Ag3Ge (space group Pm-3m, No. 221) by HSE06 hybrid DFT => volume 17.6 Å³/atom
Y2Mg3O6 (space group R3m, No. 160) by optPBE-vdW (remark: doubtful) => hole mass (harmonic mean over directions) 2.244 m_e